{"formula": "monoclinic ZrO2(001) hydroxylated to 7.5 bridged OH groups/nm²", "case": "surface Zr atom (bonded to 6 O, and to N of the adsorbate; 1.0 Å below the adsorbate-free surface's top heavy atom) beside the adsorbed product of the step O-H* + ZrCp(NMe2)3 → O-Zr(C5H5)(NMe2)2* + HNMe2, adsorbed at a surface density of 0.93 × 10¹⁴ per cm²", "xc": "HSE06 ΔSCF on r²SCAN+rVV10 geometries", "remark": "its lab check passed, but had no case like this; its calibration, in a metal, may not carry over; the product may have lower forms; less sure for a transition metal in a compound", "Zr 3d5/2 binding energy (referenced to the vacuum level of the adsorbate-free surface, calibrated to one measured line) [eV]": 186.60}